First-principles data

| crystal | symmetry | method | long-wavelength refractive index | high-frequency dielectric constant | optical constant n at 589 nm | double refraction at long wavelengths | birefringence at a wavelength of 589 nm | Abbe no. |
|---|---|---|---|---|---|---|---|---|
| CsMgAcF6 | Imma | r²SCAN shifted to the HSE06 gap | 1.48 | 2.19 | 1.49 | 0.016 | 0.016 | 94 |